PET-OMat-S (machine-learned potential) predicts that WFePtNi [P4mm] (remark: without LO-TO splitting) has a highest optical phonon frequency at Γ of 240 1/cm.